Computed values

| compound | symmetry | system | method | remark | result |
|---|---|---|---|---|---|
| ZrPtSi3 | P2/m | - | DFT-PBEsol | without LO-TO splitting | highest phonon wavenumber at q = 0 (without LO–TO splitting) 492 cm^-1 |
| Cd3Hg2S3Te2 | I-4m2 | - | SevenNet-0 (machine-learned potential) | - | average volume per atom 30.2 Å³ per atom |
| zeta′-Au5Sn | - | biaxial ε∥ = -1.5%, (11-20) plane | DFT-PBEsol | - | average DOS within approximately ±0.2 eV of the Fermi level 0.280 states/eV per atom; average in-plane stress (tensile positive) -2.033 GPa |
| BiCsSe2 | No. 166 | - | SCAN+rVV10 | - | formation energy per atom -0.82 eV atom⁻¹ |
| Cd2LaAuTe4 | No. 10 | - | PET-OMat-S (machine-learned potential) | - | average volume per atom 30.5 Å³ per atom |
| Ba4AgAu2Bi | No. 160 | R3m-ordered, unlike-pair fraction 75% | GAM | doubtful: it includes the strain energy of another functional's geometry | formation energy per atom -0.42 eV atom⁻¹ |
| AuCuIn2Bi4 | P3m1 | - | DFT-PBEsol | - | average volume per atom 26.8 Å³ per atom |
| Pd6NiBi | No. 123 | - | DFT (LDA) | - | net spin moment 0.15 μB/atom |
| Sc2GaSb | No. 63 | uniaxial strain ∥ [001]: -3.6% | SOGGA | - | average DOS within approximately ±0.2 eV of the Fermi level 0.521 states/eV per atom |
| PbCdSn2Te4 | No. 10 | - | DFT-HSE06 | - | calculated band gap Eg 0.00 eV |
| D024 ZrPd3 | - | - | PBEsol+SOC | - | average DOS within approximately ±0.4 eV of the Fermi level 0.195 states/eV per atom |
| Na2Ga2SeTe3 | No. 42 | biaxial ε∥ = -1.2%, (010) plane | DFT (LDA) | doubtful: the gap is so narrow that the bands may be inverted | CBM effective mass 0.21 m_0 |
| Sr2PI | No. 166 | - | TASK | doubtful | directionally averaged hole effective mass (harmonic mean) 1.114 m_0 |
| PbSiGe6 | I-4 | -0.75% biaxial strain in the (110) plane | GFN1-xTB (tight binding) | - | average DOS within approximately ±0.2 eV of the Fermi level 0.041 states/eV per atom; E_strained − E_unstrained 1.077 meV atom⁻¹; average in-plane stress (tensile positive) -0.869 GPa |
| AgAlSnTe4 | No. 82 | - | MACE-MPA-0 (machine-learned potential) | - | formation energy per atom -0.30 eV atom⁻¹ |
| BaSrZr2O6 | No. 44 | uniaxial strain ∥ [100]: +2% | rigid-ion Morse (force field) | - | E_strained − E_unstrained 4.028 meV atom⁻¹; applied uniaxial stress (σ > 0 for tension) 4.443 GPa |